{"compound": "Rh3PtTe8", "space_group": "P-3m1, No. 164", "method": "r2SCAN", "cell volume per atom [A^3/atom]": 24.9}
{"compound": "SiSe3", "space_group": "C2/m, No. 12", "method": "r2SCAN+rVV10", "cell volume per atom [A^3/atom]": 28.8}
{"compound": "Ag3Hf2B3", "space_group": "Cmcm, No. 63", "method": "r2SCAN", "cell volume per atom [A^3/atom]": 13.4}
{"compound": "Y13Gd3O23", "space_group": "P1, No. 1", "method": "r2SCAN", "cell volume per atom [A^3/atom]": 15.5}